Calculations on the H–Pb pair (neutral atoms, isolated) (lowest electronic state found, classical scattering by the repulsive part of the potential, by centre-of-mass energy) with scalar-relativistic PBE0 (remark: not checked against measurements) yield a cross section for momentum transfer at an energy of 100 eV of 1.30 Å², a cross section for momentum transfer at an energy of 300 eV of 0.634 Å², a cross section for momentum transfer at an energy of 1000 eV of 0.246 Å² and a cross section for momentum transfer at an energy of 3000 eV of 0.0897 Å².

Calculations on the Si–Cu pair (neutral atoms, isolated) (lowest electronic state found, classical scattering by the repulsive part of the potential, by centre-of-mass energy) with scalar-relativistic MP2 (remark: not checked against measurements) yield a cross section for momentum transfer at an energy of 100 eV of 2.85 Å², a cross section for momentum transfer at an energy of 300 eV of 1.75 Å², a cross section for momentum transfer at an energy of 1000 eV of 0.880 Å² and a cross section for momentum transfer at an energy of 3000 eV of 0.409 Å².

With scalar-relativistic r2SCAN, we obtain for the Ba–Ta pair (neutral atoms, isolated) (lowest electronic state found, classical scattering by the repulsive part of the potential, by centre-of-mass energy) (remark: not checked against measurements) a cross section for momentum transfer at an energy of 100 eV of 5.79 Å², a cross section for momentum transfer at an energy of 300 eV of 3.75 Å², a cross section for momentum transfer at an energy of 1000 eV of 2.15 Å² and a cross section for momentum transfer at an energy of 3000 eV of 1.21 Å².

With scalar-relativistic r2SCAN, we obtain for an isolated pair of neutral Al and Cd atoms (lowest electronic state found, classical scattering by the repulsive part of the potential, by centre-of-mass energy) (remark: not checked against measurements) a cross section for momentum transfer at an energy of 100 eV of 3.72 Å², a cross section for momentum transfer at an energy of 300 eV of 2.28 Å², a cross section for momentum transfer at an energy of 1000 eV of 1.14 Å² and a cross section for momentum transfer at an energy of 3000 eV of 0.543 Å².

Calculations on the V–Xe pair (neutral atoms, isolated) (lowest electronic state found, classical scattering by the repulsive part of the potential, by centre-of-mass energy) with scalar-relativistic r2SCAN (remark: not checked against measurements) yield a cross section for momentum transfer at an energy of 100 eV of 4.84 Å², a cross section for momentum transfer at an energy of 300 eV of 2.93 Å², a cross section for momentum transfer at an energy of 1000 eV of 1.50 Å² and a cross section for momentum transfer at an energy of 3000 eV of 0.773 Å².

With scalar-relativistic CCSD(T), we obtain for the H–Cd pair (neutral atoms, isolated) (lowest electronic state found, classical scattering by the repulsive part of the potential, by centre-of-mass energy) (remark: not checked against measurements) a cross section for momentum transfer at an energy of 100 eV of 1.07 Å², a cross section for momentum transfer at an energy of 300 eV of 0.523 Å², a cross section for momentum transfer at an energy of 1000 eV of 0.192 Å² and a cross section for momentum transfer at an energy of 3000 eV of 0.0614 Å².

Calculations on an isolated pair of neutral Ne and W atoms (lowest electronic state found, classical scattering by the repulsive part of the potential, by centre-of-mass energy) with scalar-relativistic r2SCAN (remark: not checked against measurements) yield a cross section for momentum transfer at an energy of 100 eV of 3.30 Å², a cross section for momentum transfer at an energy of 300 eV of 1.95 Å², a cross section for momentum transfer at an energy of 1000 eV of 1.03 Å² and a cross section for momentum transfer at an energy of 3000 eV of 0.514 Å².

With scalar-relativistic CCSD(T), we obtain for the Si–Cr pair (neutral atoms, isolated) (lowest electronic state found, classical scattering by the repulsive part of the potential, by centre-of-mass energy) (remark: not checked against measurements) a cross section for momentum transfer at an energy of 100 eV of 3.04 Å².

Calculations on the Ge–Se pair (neutral atoms, isolated) (lowest electronic state found, classical scattering by the repulsive part of the potential, by centre-of-mass energy) with scalar-relativistic CCSD(T) (remark: not checked against measurements) yield a cross section for momentum transfer at an energy of 100 eV of 3.89 Å² and a cross section for momentum transfer at an energy of 300 eV of 2.43 Å².

Calculations on the Ga–Nb pair (neutral atoms, isolated) (lowest electronic state found, classical scattering by the repulsive part of the potential, by centre-of-mass energy) with scalar-relativistic LDA (remark: not checked against measurements) yield a cross section for momentum transfer at an energy of 100 eV of 4.19 Å², a cross section for momentum transfer at an energy of 300 eV of 2.60 Å², a cross section for momentum transfer at an energy of 1000 eV of 1.42 Å² and a cross section for momentum transfer at an energy of 3000 eV of 0.767 Å².

Calculations on the Pd–In pair (neutral atoms, isolated) (lowest electronic state found, classical scattering by the repulsive part of the potential, by centre-of-mass energy) with scalar-relativistic ωB97M-V (remark: not checked against measurements) yield a cross section for momentum transfer at an energy of 100 eV of 5.33 Å², a cross section for momentum transfer at an energy of 300 eV of 3.43 Å², a cross section for momentum transfer at an energy of 1000 eV of 1.91 Å² and a cross section for momentum transfer at an energy of 3000 eV of 1.05 Å².

With scalar-relativistic MP2, we obtain for the Li–S pair (neutral atoms, isolated) (lowest electronic state found, classical scattering by the repulsive part of the potential, by centre-of-mass energy) (remark: not checked against measurements) a cross section for momentum transfer at an energy of 100 eV of 1.39 Å² and a cross section for momentum transfer at an energy of 300 eV of 0.672 Å².

With scalar-relativistic MP2, we obtain for the Co–Sn pair (neutral atoms, isolated) (lowest electronic state found, classical scattering by the repulsive part of the potential, by centre-of-mass energy) (remark: not checked against measurements; less sure, as one determinant describes the pair poorly; far from CCSD(T), as second order isn't enough) a cross section for momentum transfer at an energy of 100 eV of 4.34 Å² and a cross section for momentum transfer at an energy of 300 eV of 2.77 Å².

With scalar-relativistic r2SCAN, we obtain for the S–Ta pair (neutral atoms, isolated) (lowest electronic state found, classical scattering by the repulsive part of the potential, by centre-of-mass energy) (remark: not checked against measurements) a cross section for momentum transfer at an energy of 100 eV of 4.03 Å², a cross section for momentum transfer at an energy of 300 eV of 2.50 Å², a cross section for momentum transfer at an energy of 1000 eV of 1.32 Å² and a cross section for momentum transfer at an energy of 3000 eV of 0.677 Å².

With scalar-relativistic r2SCAN, we obtain for an isolated pair of neutral As and Se atoms (lowest electronic state found, classical scattering by the repulsive part of the potential, by centre-of-mass energy) (remark: not checked against measurements) a cross section for momentum transfer at an energy of 100 eV of 4.06 Å², a cross section for momentum transfer at an energy of 300 eV of 2.50 Å², a cross section for momentum transfer at an energy of 1000 eV of 1.39 Å² and a cross section for momentum transfer at an energy of 3000 eV of 0.723 Å².

Calculations on the P–Ba pair (neutral atoms, isolated) (lowest electronic state found, classical scattering by the repulsive part of the potential, by centre-of-mass energy) with scalar-relativistic r2SCAN (remark: not checked against measurements) yield a cross section for momentum transfer at an energy of 100 eV of 4.71 Å², a cross section for momentum transfer at an energy of 300 eV of 2.74 Å², a cross section for momentum transfer at an energy of 1000 eV of 1.33 Å² and a cross section for momentum transfer at an energy of 3000 eV of 0.634 Å².

With scalar-relativistic MP2, we obtain for the N–P pair (neutral atoms, isolated) (lowest electronic state found, classical scattering by the repulsive part of the potential, by centre-of-mass energy) (remark: not checked against measurements) a cross section for momentum transfer at an energy of 100 eV of 2.01 Å², a cross section for momentum transfer at an energy of 300 eV of 1.04 Å², a cross section for momentum transfer at an energy of 1000 eV of 0.429 Å² and a cross section for momentum transfer at an energy of 3000 eV of 0.165 Å².

With scalar-relativistic LDA, we obtain for the Cu–Pd pair (neutral atoms, isolated) (lowest electronic state found, classical scattering by the repulsive part of the potential, by centre-of-mass energy) (remark: not checked against measurements) a cross section for momentum transfer at an energy of 100 eV of 4.05 Å², a cross section for momentum transfer at an energy of 300 eV of 2.57 Å², a cross section for momentum transfer at an energy of 1000 eV of 1.42 Å² and a cross section for momentum transfer at an energy of 3000 eV of 0.778 Å².

Calculations on the Na–Zr pair (neutral atoms, isolated) (lowest electronic state found, classical scattering by the repulsive part of the potential, by centre-of-mass energy) with scalar-relativistic ωB97M-V (remark: not checked against measurements) yield a cross section for momentum transfer at an energy of 100 eV of 3.46 Å², a cross section for momentum transfer at an energy of 300 eV of 1.90 Å², a cross section for momentum transfer at an energy of 1000 eV of 0.946 Å² and a cross section for momentum transfer at an energy of 3000 eV of 0.435 Å².

Calculations on the Ge–Pd pair (neutral atoms, isolated) (lowest electronic state found, classical scattering by the repulsive part of the potential, by centre-of-mass energy) with scalar-relativistic r2SCAN (remark: not checked against measurements) yield a cross section for momentum transfer at an energy of 100 eV of 4.34 Å², a cross section for momentum transfer at an energy of 300 eV of 2.82 Å², a cross section for momentum transfer at an energy of 1000 eV of 1.53 Å² and a cross section for momentum transfer at an energy of 3000 eV of 0.818 Å².

Calculations on the Br–Au pair (neutral atoms, isolated) (lowest electronic state found, classical scattering by the repulsive part of the potential, by centre-of-mass energy) with scalar-relativistic Hartree-Fock (remark: not checked against measurements) yield a cross section for momentum transfer at an energy of 100 eV of 4.98 Å², a cross section for momentum transfer at an energy of 300 eV of 3.27 Å², a cross section for momentum transfer at an energy of 1000 eV of 1.88 Å² and a cross section for momentum transfer at an energy of 3000 eV of 1.03 Å².

With scalar-relativistic PBE0, we obtain for the Co–I pair (neutral atoms, isolated) (lowest electronic state found, classical scattering by the repulsive part of the potential, by centre-of-mass energy) (remark: not checked against measurements) a cross section for momentum transfer at an energy of 100 eV of 4.39 Å², a cross section for momentum transfer at an energy of 300 eV of 2.79 Å², a cross section for momentum transfer at an energy of 1000 eV of 1.52 Å² and a cross section for momentum transfer at an energy of 3000 eV of 0.804 Å².

Calculations on an isolated pair of neutral Al and Ca atoms (lowest electronic state found, classical scattering by the repulsive part of the potential, by centre-of-mass energy) with scalar-relativistic Hartree-Fock (remark: not checked against measurements) yield a cross section for momentum transfer at an energy of 100 eV of 3.43 Å², a cross section for momentum transfer at an energy of 300 eV of 1.77 Å², a cross section for momentum transfer at an energy of 1000 eV of 0.761 Å² and a cross section for momentum transfer at an energy of 3000 eV of 0.326 Å².

Calculations on an isolated pair of neutral Ar and Pb atoms (lowest electronic state found, classical scattering by the repulsive part of the potential, by centre-of-mass energy) with scalar-relativistic LDA (remark: not checked against measurements) yield a cross section for momentum transfer at an energy of 100 eV of 4.86 Å², a cross section for momentum transfer at an energy of 300 eV of 2.92 Å², a cross section for momentum transfer at an energy of 1000 eV of 1.56 Å² and a cross section for momentum transfer at an energy of 3000 eV of 0.799 Å².

With scalar-relativistic Hartree-Fock, we obtain for the Na–Se pair (neutral atoms, isolated) (lowest electronic state found, classical scattering by the repulsive part of the potential, by centre-of-mass energy) (remark: not checked against measurements) a cross section for momentum transfer at an energy of 100 eV of 2.99 Å², a cross section for momentum transfer at an energy of 300 eV of 1.75 Å², a cross section for momentum transfer at an energy of 1000 eV of 0.862 Å² and a cross section for momentum transfer at an energy of 3000 eV of 0.390 Å².

With scalar-relativistic LDA, we obtain for an isolated pair of neutral O and Co atoms (lowest electronic state found, classical scattering by the repulsive part of the potential, by centre-of-mass energy) (remark: not checked against measurements) a cross section for momentum transfer at an energy of 100 eV of 1.94 Å², a cross section for momentum transfer at an energy of 300 eV of 1.15 Å², a cross section for momentum transfer at an energy of 1000 eV of 0.586 Å² and a cross section for momentum transfer at an energy of 3000 eV of 0.257 Å².

With scalar-relativistic Hartree-Fock, we obtain for a neutral Cs atom interacting with a second neutral Cs atom in vacuum (lowest electronic state found, classical scattering by the repulsive part of the potential, by centre-of-mass energy) (remark: not checked against measurements) a cross section for momentum transfer at an energy of 100 eV of 7.43 Å², a cross section for momentum transfer at an energy of 300 eV of 4.33 Å², a cross section for momentum transfer at an energy of 1000 eV of 2.26 Å² and a cross section for momentum transfer at an energy of 3000 eV of 1.17 Å².

Calculations on an isolated pair of neutral Co and Hf atoms (lowest electronic state found, classical scattering by the repulsive part of the potential, by centre-of-mass energy) with scalar-relativistic PBE0 (remark: not checked against measurements) yield a cross section for momentum transfer at an energy of 100 eV of 3.83 Å², a cross section for momentum transfer at an energy of 300 eV of 2.56 Å², a cross section for momentum transfer at an energy of 1000 eV of 1.52 Å² and a cross section for momentum transfer at an energy of 3000 eV of 0.851 Å².

Calculations on the Mg–Lu pair (neutral atoms, isolated) (lowest electronic state found, classical scattering by the repulsive part of the potential, by centre-of-mass energy) with scalar-relativistic Hartree-Fock (remark: not checked against measurements) yield a cross section for momentum transfer at an energy of 100 eV of 3.90 Å², a cross section for momentum transfer at an energy of 300 eV of 2.20 Å², a cross section for momentum transfer at an energy of 1000 eV of 1.12 Å² and a cross section for momentum transfer at an energy of 3000 eV of 0.561 Å².

With scalar-relativistic PBE0, we obtain for the Re–Au pair (neutral atoms, isolated) (lowest electronic state found, classical scattering by the repulsive part of the potential, by centre-of-mass energy) (remark: not checked against measurements) a cross section for momentum transfer at an energy of 100 eV of 5.53 Å², a cross section for momentum transfer at an energy of 300 eV of 3.71 Å², a cross section for momentum transfer at an energy of 1000 eV of 2.24 Å² and a cross section for momentum transfer at an energy of 3000 eV of 1.32 Å².

Calculations on the Mo–Bi pair (neutral atoms, isolated) (lowest electronic state found, classical scattering by the repulsive part of the potential, by centre-of-mass energy) with scalar-relativistic CCSD(T) (remark: not checked against measurements) yield a cross section for momentum transfer at an energy of 100 eV of 5.92 Å², a cross section for momentum transfer at an energy of 300 eV of 3.75 Å², a cross section for momentum transfer at an energy of 1000 eV of 2.12 Å² and a cross section for momentum transfer at an energy of 3000 eV of 1.18 Å².

Calculations on the C–Si pair (neutral atoms, isolated) (lowest electronic state found, classical scattering by the repulsive part of the potential, by centre-of-mass energy) with scalar-relativistic r2SCAN (remark: not checked against measurements) yield a cross section for momentum transfer at an energy of 100 eV of 1.80 Å², a cross section for momentum transfer at an energy of 300 eV of 0.897 Å², a cross section for momentum transfer at an energy of 1000 eV of 0.374 Å² and a cross section for momentum transfer at an energy of 3000 eV of 0.135 Å².